At the r2SCAN level, SrYZr2N4 [R-3m] shows a formation enthalpy of -1.78 eV/atom. According to r2SCAN, YCuSnSe3 [R3m] has a formation enthalpy of -1.04 eV/atom. According to HSE06, GdLu3O6 [R3] has a formation enthalpy of -3.60 eV/atom. According to PBEsol, HfTi3W2Al2 [Pn-3m] has a formation enthalpy of -0.19 eV/atom. According to HSE06, ZnGe2O5 [Pmma] has a formation enthalpy of -1.63 eV/atom. According to r2SCAN+rVV10, Ba3ScTe5 [P6_3/mcm] has a formation enthalpy of -1.82 eV/atom. According to HSE06, Gd3Au5O12 [P-1] has a formation enthalpy of -1.36 eV/atom. At the HSE06 level, LuN [Fm-3m] shows a formation enthalpy of -1.87 eV/atom. In experiments on it, the formation enthalpy is -72.2 kcal/mol (NaCl type). According to r2SCAN+rVV10, Na5(IO3)4F·2H2O [I4] has a formation enthalpy of -1.09 eV/atom. At the r2SCAN level, K2SnSi3As6 [C2/c] shows a formation enthalpy of -0.34 eV/atom. At the r2SCAN+rVV10 level, Cu3VSe4 [P-43m] shows a formation enthalpy of -0.55 eV/atom. At the r2SCAN level, WGaSi [P4/nmm] shows a formation enthalpy of -0.06 eV/atom. According to r2SCAN, Cu2ZnO2 [I4/mmm] has a formation enthalpy of -0.79 eV/atom. At the r2SCAN level, TiTaO4 [Cmmm] shows a formation enthalpy of -3.12 eV/atom. According to r2SCAN, SrLaTiN3 [C2/c] has a formation enthalpy of -1.60 eV/atom. According to r2SCAN+rVV10, InTe3 [Cmcm] has a formation enthalpy of -0.19 eV/atom. According to r2SCAN+rVV10, HfS3 [P2_1/m] has a formation enthalpy of -1.39 eV/atom. At the PBEsol level, Bi4Ta6Nb12O13 [P4/mmm] shows a formation enthalpy of -1.51 eV/atom. At the r2SCAN level, SrTi2SnO6 [Amm2] shows a formation enthalpy of -2.97 eV/atom. According to HSE06, LuVNi2SnGe [P-4m2] has a formation enthalpy of -0.46 eV/atom. According to HSE06+D3, CrH2 [R-3m] has a formation enthalpy of 0.01 eV/atom. At the r2SCAN level, BaPb [Cmcm] shows a formation enthalpy of -0.79 eV/atom. Experiment gives it a formation enthalpy of -150 kJ/mol. At the r2SCAN level, AlSi2C4P [I-42m] shows a formation enthalpy of -0.22 eV/atom. According to r2SCAN, NdCuSb2 [P4/nmm] has a formation enthalpy of -0.77 eV/atom. At the PBEsol level, Cu3Al4Si4 [Ibam] shows a formation enthalpy of -0.01 eV/atom. At the r2SCAN level, Cu3Au3Nb2Se8 [P-43m] shows a formation enthalpy of -0.51 eV/atom. At the r2SCAN level, rocksaline MgMoN2 shows a formation enthalpy of -1.07 eV/atom. At the r2SCAN+rVV10 level, NaVO3 [R-3] shows a formation enthalpy of -2.49 eV/atom. In the lab, NaVO3 (C2/c) shows a formation enthalpy of -1145.8 kJ/mol (298 K). At the HSE06 level, Be2PdS3 [P-4m2] shows a formation enthalpy of -0.97 eV/atom. At the r2SCANh level, ordered ZnI0.5Br2.5 [C2] shows a formation enthalpy of -0.83 eV/atom. At the r2SCAN level, Er2Au2Sn [P4_2/mnm] shows a formation enthalpy of -0.93 eV/atom. At the r2SCAN level, LiAl3SiSb2 [P3m1] shows a formation enthalpy of -0.24 eV/atom.